Simulation summary

We ran HSE03 on Cd2MgHgS2Se2 (space group Pm) (remark: doubtful: it includes the strain energy of another functional's geometry) and found that its alloy formation enthalpy from the P3m1 parent compounds CdMgSSe and CdHgSSe is 0.691 meV atom⁻¹.